At the r2SCAN meta-GGA level, the (10-10) surface of LiRhSe2 (P-3m1) (13.0 Å film) shows an ionization energy of 5.45 eV.
At the HSE06 hybrid DFT level, Fe5GaIr6 (C2/m) (remark: not the ground state) shows a density of states within about 0.4 eV of the Fermi level of 0.422 states/eV per atom, a spin polarisation near the Fermi level of -18.49 % and a largest spin moment on one atom of 3.504 μB.
At the vdW-DF2 level, La6SbAs2Br6 (P-31m) shows a theoretical band gap of 0.00 eV.
According to HSE06 hybrid DFT, Ge3Hf4SiTi2 (Amm2) has a volume of 17.7 Å³ per atom.
According to WC, a neutral V vacancy (site 3 of 5) in V12Al3Ge (Pmmm) (32-atom cell, from the pure elements) (remark: doubtful: it includes the strain energy of another functional's geometry) has a formation energy of 2.59 eV.
At the PET-OMAD-S+D3(BJ) (machine-learned potential) level, Al5GaS6 (Cm) shows a formation energy of -0.86 eV per atom.
At the PET-OMAD-S (machine-learned potential) level, the (010) surface of Mo2AsS2 (P21/m) (9.5 Å film) shows a surface energy of 1.37 J/m².
At the DFT (PBEsol) level, a neutral fluorine self-interstitial in F8SrY2 (P4/mmm) (33-atom supercell) shows a largest shift of a host atom of 0.096 Å.
At the HSE06 hybrid DFT level, CuSTeY (100) (P21/c) (film thickness 12.4 Å) shows an electron affinity of 3.58 eV.
At the rVV10 level, NpPd2Si2 (100) (I4/mmm) (film thickness 6.0 Å) (remark: not the ground state) shows a magnetic moment of 0.84 μB per atom.
At the r2SCAN+D3(BJ)-ATM level, Sr5InGe2 (Fmmm) shows a density of states within about 0.4 eV of the Fermi level of 0.714 states/eV per atom.
At the r2SCAN+rVV10 level, the (110) surface of TiTaMn (I4mm) (10.7 Å film) (remark: doubtful: it includes the strain energy of another functional's geometry) shows a surface energy of 2.77 J/m².